Computed values

Compound	Symmetry	Theory	Remark	Enthalpy of mixing ΔH$_{mix}$ from the Imma end members In$_2$BiS$_4$ and In$_2$BiSe$_4$ [meV atom⁻¹]
orthorhombic In$_2$BiSe$_2$S$_2$	Imma	DFT-PBEsol	doubtful: the cell and its end members may not have kept one structure	7.796